formula & case & method & remark & result \\
\hline
Ru substituting for Sc at the coincidence interface of Al3Sc(111) with N-terminated wurtzite AlN(000-1) & one solute atom per 1.16 nm², matched at 4:13 surface cells, rotated by 13.9°, AlN strained by 3.2% and 3.2% & DFT-PBEsol & not checked against measurements; an idealized interface, with no sites tried inside the AlN & segregation energy from a substitutional site in bulk Al3Sc (negative if bound) (most stable site) -1.17 eV \\
Ru substituting for Sc at the coincidence interface of Al3Sc(111) with Ru(0001) & replacing one Sc atom 1.8 Å from the interface, one solute per 0.87 nm², 3:13 commensurate surface cells, twist angle 16.1°, in-plane strains of 2.7% and 2.7% in Ru & DFT (r2SCAN) & not checked against measurements; an idealized interface, with no sites tried inside the Ru & segregation energy from a substitutional site in bulk Al3Sc (negative if bound) -1.23 eV \\